Calculated properties

We ran transition-state theory on optB88-vdW//r²SCAN+rVV10 on H2O adsorbed on a full inhibitor layer of isopropanol (bound by iPrOH + OH* → C3H7O* + H2O; 5.0 per nm²) on amorphous HfO2 with 6.7 OH/nm² (1.19 nm² periodic slab, gas held at 10 Pa) (remark: r2SCAN+rVV10 missed its lab check on layers' densities and losses; one patch of a glass that a learned potential made) and found that its lg θeq for molecular adsorption at 250 °C, with no reactions considered is -4.9.